DFT results

Formula  Space group  System  Functional  Remark  Result
CoNiSi4(101) slab  P4/mmm, #123  6.2 Å slab  PW91  doubtful: it includes the strain energy of another functional's geometry  specific surface energy 1.29 J/m^2
BaFe2HfSi2  P4mm, #99  neutral Hf vacancy, 24-atom cell, μi = μi(pure element)  MACE-MPA-0 (machine-learned potential)  -  defect formation enthalpy ΔHf 2.30 eV
ZrTiO4  Pmn21  (100) surface, 7.8 Å film  DFT-HSE06  -  EA 2.89 eV
MoSi4W  P4/mmm, #123  -  DFT (LDA)  -  volume 13.1 Å3/atom